Calculated properties

[r²SCAN+U shifted to the HSE06 gap] ZnMnO(AsO4) (Pnma): RI (long-wavelength limit) = 1.89, ε_∞ = 3.58, n(589 nm) = 1.95, Δn (long-wavelength limit) = 0.163, optical anisotropy Δn (589 nm) = 0.194, Abbe number (ν_d) = 17